GeTe in R3m, No. 160, polar rhombohedral structure, in biaxial tension in (0001), equal strains in the plane, free along its normal
functional: r2SCAN meta-GGA
initial slope of the equibiaxial stress–strain curve: 92 GPa